DFT results

tetragonal PdGa4Al [I4/mcm, No. 140]
functional: r2SCAN
unit-cell parameter a: 6.391 Å
c-axis length: 9.909 Å

tetragonal Zr2Rh12AlGa [I4/mmm, No. 139]
functional: PET-OMAD-S (machine-learned potential)
bulk modulus K: 222 GPa

SeS [P212121], Sb substituting for S (site 2 of 2), 1 in 16
functional: LDA
total spin magnetic moment of the cell: 0.956 μ_B
largest single-site spin moment (m_max): 0.338 μ_B

monoclinic InAlSe3 [Cc, No. 9]
functional: MGGAC
electron effective mass: 0.28 mₑ